Computed values

At the rev-vdW-DF2//r2SCAN+rVV10 level, the reaction Al-O-H* + LaCp3 → Al-O-La(C5H5)2* + CpH (next cycle's ligand exchange; following O-H* + AlMe3 → O-AlMe2* + CH4 and then O-AlMe2* + H2O → O-AlMe(OH)* + CH4 and then O-AlMe(OH)* + H2O → O-Al(OH)2* + CH4; the grafted Al is bonded to one O and one OH of the surface) on low-cristobalite SiO₂(101) carrying 4.9 single (Q³) SiOH groups per 100 Å² (1.63 nm² cell) (remark: not checked against measurements; the reference surface relaxed to a lower form; the starting fragment isn't quite the equation's) shows an adsorption energy prior to reaction (negative values indicate binding) of -1.41 eV, an energy of reaction ΔEr (reactants and products both separated) of -0.78 eV, a ΔE (separated reactants → adsorbed products, before desorption) of -1.60 eV and an energy required to desorb the gaseous product of 0.82 eV.